amorphous Ga-Zn oxide (Ga:Zn = 1:1), Zn atom (neighbours O at 1.96, 1.97, 2.04 and 2.05 Å; nearest metal Zn at 2.65 Å; 3.93 Å from the defect) at an O vacancy (charge +2; the missing O was bonded to 2 Ga and 1 Zn; nearest metals Ga at 3.0 Å, Zn at 3.0 Å, Ga at 3.0 Å, Ga at 3.0 Å and Ga at 3.7 Å) by r2SCAN meta-GGA (remark: not checked against measurements; a learned potential made the glass; includes a lasting rearrangement of the glass; without the cell's charged background, about 0.2 eV higher per unit of positive charge; with the core hole its sign may differ) → Zn 1s XPS binding energy shift (initial-state approximation) referenced to the mean of all Zn sites in the defect-free film 0.12 eV, initial-state Zn 1s core-level binding energy shift relative to the same atom in the defect-free structure 0.35 eV
a-In–Ga–Zn–O with cation ratio In:Ga:Zn = 1:1:4, Zn atom (with a share of the trapped electrons; neighbours O at 2.03, 2.03 and 2.04 Å; nearest metal Zn at 2.67 Å; 1.66 Å from the defect) at an O vacancy with one H 3.4 Å away (charge -1; as H on metal; the missing O was bonded to 1 Ga and 2 Zn; the metals nearest to the vacant site are Zn at 1.6 Å, Zn at 1.7 Å, Zn at 2.1 Å, Zn at 2.2 Å and Zn at 3.3 Å) by LAK on r2SCAN geometries (remark: such values missed their lab check; a learned potential made the glass; it may ionize in a larger cell; metals trap two of the electrons, and in HSE06 such forms are almost never as stable as charge +1; includes a lasting rearrangement of the glass) → zinc-67 quadrupolar coupling C_Q 19.5 MHz, asymmetry ηQ of the quadrupole coupling tensor 0.12
zinc-blende indium monophosphide [F-43m, cubic], Ga-for-P substitution, charge -1, spin 1/2, about C1 symmetry, nucleus: In with 1 Ga at 2.53 Å and 3 P at 2.57 to 2.61 Å, 2.53 Å from the atom with the most spin by DD-PBE0 on HSE06 geometries (remark: the isotropic part lacks core polarization) → ¹¹⁵In isotropic hyperfine constant 60.6 MHz, axial hyperfine parameter b for indium-115 (with A∥ = a + 2b) 12.9 MHz
rutile GeO2 (P42/mnm) doped with Hf on 6.25% of the Ge sites (2.2×10²¹ cm⁻³), periodically repeated neutral dopants, lattice constants fixed at the undoped r2SCAN values, no SOC by TASK on r2SCAN geometries (remark: not checked against measurements) → M_rms·V_cell for dopant scattering of electrons (q = 0.90 Å⁻¹, states 1.89 eV from Ec) 19 eV Å³
low-density a-InGaZnO4 (ρ = 4.75 g/cm³), O atom (neighbours Zn at 1.91 Å (which has 4 O), In at 2.07 Å (4 O), In at 2.20 Å (5 O); 2.87 Å from the defect) at an O vacancy (charge 0; the missing O was bonded to 3 In; nearest metals In at 1.8 Å, In at 1.9 Å, In at 2.3 Å, Ga at 3.2 Å and Zn at 3.6 Å) by r2SCAN with a full core hole (remark: such values missed their lab check; a learned potential made the glass) → O K-edge XANES onset shift (same atom, with defect minus without) -0.66 eV, ΔE_centroid (O K-edge XAS, relative to the same atom without the defect) 0.01 eV
W [Im-3m], ordered alloy with Te on 1 of 16 W sites, neutral W15Te cell of symmetry Pm-3m, in tension along [100], other stresses relaxed by RPBE (remark: not checked against measurements; earlier instabilities weren't tested) → theoretical tensile strength, taken at the first true-stress peak 20.8 GPa, ε_eng at peak tensile stress 14 %, change in ideal tensile strength relative to the pure host -24.2 %
a-In–Ga–Zn–O with cation ratio In:Ga:Zn = 1:3:2, Zn atom (bonded to 4 O at 1.91 to 2.12 Å), quenched structure 6, no defects by r2SCAN with semicore states (remark: such values missed their lab check; a learned potential made the glass) → zinc-67 quadrupolar coupling C_Q 23.1 MHz
interstitial H near the HfO2/In-terminated InAs(001) interface, 2.1 Å into the InAs from interface 1, the upper cation-terminated (001) face of InAs against HfO2, bonded to 1 As at charge +1, bonded to 1 In at charge -1 by HISS (remark: one site in one model; one charge is only metastable; the same calculation in HSE06 missed its lab check) → defect transition level (+1/0) above EV of InAs 1.35 eV, defect transition level (+1/-1) above EV of InAs 1.21 eV, defect transition level (0/-1) above EV of InAs 1.07 eV
2H-WSe2 (P63/mmc) with 6.25% of the Se atoms replaced by O (2.0×10²¹ cm⁻³), ordered uncharged dopants in a bulk layered crystal, r2SCAN+rVV10-optimized lattice of the undoped material, spin-orbit effects ignored by r2SCAN on r2SCAN+rVV10 geometries (remark: not checked against measurements) → M_rms·V_cell for dopant scattering of electrons (q = 1.10 Å⁻¹, states 0.03 eV from Ec) 28 eV Å³
(10-10) face of bare ruthenium, ordered monolayer of the carboxylic acid C9H18O2 (R-COOH → RCOO* + ½ H2, R = octyl) by r2SCAN+rVV10 on rev-vdW-DF2 geometries (remark: this kind of calculation missed its lab check) → more stable of the coverages 3.49 and 4.36 by energy per molecule 4.36 molecules/nm²
Si3H8* → SiH3SiH2SiH2* + H* on CsCl-type RuSi(110), Ru/Si termination, 3.1 PF3 per nm² precoverage, supercell area of 0.97 nm² by rev-vdW-DF2 (remark: not checked against measurements; an adsorbate has partly split; it may split as it lands) → reaction energy with each species adsorbed separately -0.32 eV
clean (111) surface of iridium, N atom (in C2CoNO3; bonded to O and Co, and to Ir of the surface) of reacted Co(CO)3(NO) (split into C2CoNO3 (on Ir) and CO (on Ir)), areal coverage of 0.98 per square nanometer by RPBE ΔSCF on r2SCAN+rVV10 geometries (remark: its lab check passed, but had no case like this; other products may be lower) → N 1s BE (vs. EF, one-point calibration to experiment) 400.18 eV
single Bi adatom on Si(100)-(2×1):Cl (1 Cl per Si dimer atom) by HSE06//r2SCAN+rVV10 (remark: the same calculation in r2SCAN+rVV10 missed its lab check on barriers; the adatom is metastable, as it's lower once it enters or rearranges the surface) → hopping barrier along the easiest diffusion direction 0.002 eV, surface migration energy by the hopping mechanism, second easiest direction 0.003 eV
gas-phase reaction Mo((CH3)3CN)2(N(CH3)2)2 + SiH3OH → Mo((CH3)3CN)2(N(CH3)2)(OSiH3) + HN(CH3)2, second reactant: a molecular model of a lone silanol, in its smallest model; surface modeled: silica by ωB97M-V//ωB97X-D3(BJ) (remark: not checked against measurements) → ΔH_rxn at 298 K -45.6 kJ/mol, Gibbs free energy of reaction at 100 °C and 1 bar -42.5 kJ/mol, Gibbs free energy of reaction at 200 °C and 1 bar -41.8 kJ/mol, Gibbs free energy of reaction at 300 °C and 1 bar -40.9 kJ/mol, Gibbs free energy of reaction at 400 °C and 1 bar -40.0 kJ/mol
amorphous oxide of Ga and Zn in the atomic ratio 1:5, Zn atom (bonded to 4 O; 3.33 Å from the defect) at an O vacancy (charge +2; the missing O was bonded to 2 Ga and 1 Zn; nearest metals Ga at 1.9 Å, Zn at 2.2 Å, Zn at 3.3 Å, Zn at 3.5 Å and Zn at 3.5 Å) by r2SCAN meta-GGA (remark: such values missed their lab check; a learned potential made the glass; includes a lasting rearrangement of the glass) → zinc-67 quadrupolar coupling C_Q 11.3 MHz, asymmetry ηQ of the quadrupole coupling tensor 0.46
bare β-Ga2O3(010), ordered monolayer of the sulfonic acid C8H18O3S (R-SO3H → RSO3* + H*, R = octyl, H* on a surface anion), 4.37 molecules per nm², 3 per cell by rev-vdW-DF2 (remark: this kind of calculation missed its lab check) → height of the monolayer's topmost atom above that of the uncoated surface, excluding hydrogen atoms 10.8 angstrom